{"formula": "bare Ge(100)-p(2×2) buckled-dimer surface", "case": "etch step CF4(g) → CF3 (on 1 Ge) + F (on 1 Ge) (CF4 breaking its C-F bond), 1.28 nm² supercell", "xc": "HSE06-D3(BJ)//r2SCAN+rVV10", "remark": "not checked against measurements", "E_ads before reaction (negative = bound) [eV]": -0.16, "energy change from the separated reactants to the product [eV]": -1.24}
{"formula": "otherwise H-covered Si(110)", "case": "reaction SiH3CH3(g) → SiH2CH3* + H* (dissociative adsorption) at two bonded surface atoms (bare Si and bare Si), 1.25 nm² cell", "xc": "HSE06-D3(BJ)//r2SCAN+rVV10", "remark": "not checked against measurements", "E_ads before reaction (negative = bound) [eV]": -0.61, "energy change on going from the separated reactants to the product [eV]": -2.50}
{"formula": "fluorinated α-phase Al2O3(0001) with 15.3 F per square nanometre", "case": "ligand transfer F* + Sn(acac)2 → acac* + SnF(acac), which hands acac to a top Al atom (originally bonded to 3 O and 3 F), 1.37 nm² supercell", "xc": "r2SCAN+rVV10", "remark": "not checked against measurements", "E_ads before reaction (negative = bound) [eV]": -0.65, "ΔEr from isolated reactants to desorbed products [eV]": 1.41}
{"formula": "NH2/H-terminated AlN(10-10), with one NH2 per surface Al and one H per surface N", "case": "reaction N-AlMe2* + N2H4 → N-AlMe(NHNH2)* + CH4 (co-reactant's ligand exchange; following N-H* + AlMe3 → N-AlMe2* + CH4; the grafted Al is bonded to one N and one NH2 of the surface), 0.93 nm² supercell", "xc": "r2SCAN+rVV10", "remark": "not checked against measurements", "E_ads before reaction (negative = bound) [eV]": -0.56, "reaction energy after desorption of the gaseous product, relative to the separated reactants [eV]": -0.58, "reaction energy from separated reactants to separated products, best site found [eV]": -1.20, "energy of reaction from isolated reactants to adsorbed products, before any product desorbs [eV]": -0.75, "E_des (product) [eV]": 0.17}
{"formula": "β-Si3N4(0001) with 6.0 NH2 and 6.0 NH per nm²", "case": "etch step (*N)2(*NH)Si(OH) + HCOOH(g) → (*N)2Si(OCHO)(OH)···*NH2 (HCOOH adding across the Si-N back bond (to *NH)), 1.50 nm² cell", "xc": "ωB97M-V//r2SCAN+rVV10 with a CCSD(T) cluster correction", "remark": "not checked against measurements", "E_ads before reaction (negative = bound) [eV]": -0.71}
{"formula": "hydroxylated (101) surface of α-cristobalite SiO2 with 4.9 single silanol groups nm⁻²", "case": "etch step (*NH)2(*O)SiF + H2O(g) → (*NH)(*O)SiF(OH) + *NH2 (H2O breaking the Si-N back bond; NH in place of two of the site's O neighbours), 1.63 nm² supercell", "xc": "rev-vdW-DF2//r2SCAN+rVV10", "remark": "not checked against measurements", "E_ads before reaction (negative = bound) [eV]": -0.62, "energy change from the separated reactants to the product [eV]": 0.05}
{"formula": "stepped (0001) surface of 4H-SiC (bilayer step height), all other surface sites capped by H", "case": "reaction NH3(g) → NH2* + H* (dissociative adsorption) at two neighbouring atoms of a step's edge (bare C and bare C), 2.62 nm² supercell", "xc": "rev-vdW-DF2//r2SCAN+rVV10", "remark": "not checked against measurements", "E_ads before reaction (negative = bound) [eV]": -1.34, "energy change on going from the separated reactants to the product [eV]": -2.88}
{"formula": "amorphous InGaZnO4 with 6.9 OH per nm²", "case": "reaction O-H* + Ta(NtBu)(NEt2)3 → O-Ta(NtBu)(NEt2)2* + HNEt2 (first ligand exchange), 1.16 nm² cell", "xc": "RPBE//r2SCAN+rVV10", "remark": "not checked against measurements; one patch of a glass that a learned potential made", "E_ads before reaction (negative = bound) [eV]": 1.13, "reaction energy after desorption of the gaseous product, relative to the separated reactants [eV]": -0.36, "reaction energy from separated reactants to separated products, best site found [eV]": -0.60, "energy of reaction from isolated reactants to adsorbed products, before any product desorbs [eV]": 1.55}
{"formula": "Si(001)-(2×1):Cl with a single P atom directly beneath the reaction site", "case": "reaction H2(g) + Cl* → H* + HCl(g) (exchange with a surface group; the two bonds swap partners) at a surface Si atom, 2.36 nm² supercell", "xc": "r2SCAN+rVV10", "remark": "not checked against measurements", "E_ads before reaction (negative = bound) [eV]": -0.03, "reaction energy after desorption of the gaseous product, relative to the separated reactants [eV]": 0.79, "energy of reaction from isolated reactants to adsorbed products, before any product desorbs [eV]": 0.63, "E_des (product) [eV]": 0.16}
{"formula": "hydroxylated monoclinic HfO2(-111), with 2.3 terminal OH and 2.3 bridging OH per nm²", "case": "reaction O-Hf(MeCp)2(OMe)* + H2O → O-Hf(MeCp)2(OH)* + MeOH (co-reactant's ligand exchange; following O-H* + Hf(MeCp)2Me(OMe) → O-Hf(MeCp)2(OMe)* + CH4; the grafted Hf is bonded to one O of the surface), 1.31 nm² cell", "xc": "HSE06-D3(BJ)//r2SCAN+rVV10", "remark": "not checked against measurements", "E_ads before reaction (negative = bound) [eV]": -1.17, "reaction energy after desorption of the gaseous product, relative to the separated reactants [eV]": 0.00, "reaction energy from separated reactants to separated products, best site found [eV]": -0.21, "energy of reaction from isolated reactants to adsorbed products, before any product desorbs [eV]": -0.57, "E_des (product) [eV]": 0.57}
{"formula": "fluorinated β-Ga2O3(010), with 2.9 terminal F and 8.7 bridging F per nm²", "case": "etch step HF(g) → F (on 1 Ga) + H (on 1 O) (HF splitting its H-F bond, starting over Ga and O), cell area 1.37 nm²", "xc": "rev-vdW-DF2//r2SCAN+rVV10", "remark": "not checked against measurements; the surface is metastable, as it has a lower form", "adsorption energy E_ads before reaction (negative = exothermic) [eV]": -1.16, "E_rxn (product minus isolated reactants) [eV]": -0.39, "energy of the same dissociation (from the separated reactants to its lowest product found, which may be bonded otherwise than in the equation) [eV]": -0.73}
{"formula": "chlorine-passivated silicon (001) surface with 2×1 periodicity", "case": "reaction Si2H6(g) + Cl* → SiH3* + SiH3Cl(g) (exchange with a surface group; the two bonds swap partners) at a surface Ge atom next to Ge, 2.36 nm² supercell", "xc": "ωB97M-V//r2SCAN+rVV10", "remark": "not checked against measurements", "E_ads before reaction (negative = bound) [eV]": -0.26, "reaction energy after desorption of the gaseous product, relative to the separated reactants [eV]": -0.83, "energy of reaction from isolated reactants to adsorbed products, before any product desorbs [eV]": -0.86}
{"formula": "bare Al(111)", "case": "etch step SF6(g) → 3 F (each on 1 Al) + SF3 (near the surface, with no covalent bond to it), where the SF3 is held as a cation (SF6 breaking its S-F bond), 1.10 nm² cell", "xc": "RPBE//r2SCAN+rVV10", "remark": "not checked against measurements", "E_ads before reaction (negative = bound) [eV]": 0.06, "energy change from the separated reactants to the product [eV]": -4.37}
{"formula": "TiN(100) surface, no adsorbates or surface termination groups", "case": "reaction Hf(NEtMe)4 → Hf(NEtMe)3* + NEtMe* (dissociative adsorption), 1.16 nm² supercell", "xc": "rev-vdW-DF2//r2SCAN+rVV10", "remark": "not checked against measurements; its electronic state is in doubt", "E_ads before reaction (negative = bound) [eV]": -2.30}
{"formula": "H-passivated GaN(0001)", "case": "reaction GaCH3(g) + H* → GaH(CH3)* (insertion in a surface bond) at a surface Ga atom, θ_H = 0.75 ML, cell area 1.05 nm²", "xc": "HSE06-D3(BJ)//r2SCAN+rVV10", "remark": "not checked against measurements", "E_ads before reaction (negative = bound) [eV]": -2.51}